| formula | symmetry | functional | energy of formation [eV/atom] |
|---|---|---|---|
| Al4Ga3P5As2 | R3m | DFT (PBEsol) | -0.47 |